According to PET-OMat-S (machine-learned potential), cubic CoIr$_{3}$ in Pm$\bar{3}$m, #221 has an energy of mixing from Ir and Co in the Fm-3m structure of 33.81 meV/atom.
At the r2SCAN level, cubic Co$_{3}$Ir in Pm$\bar{3}$m, #221 (remark: doubtful: it includes the strain energy of another functional's geometry) shows an energy of mixing from Ir and Co in the Fm-3m structure of 60.51 meV/atom.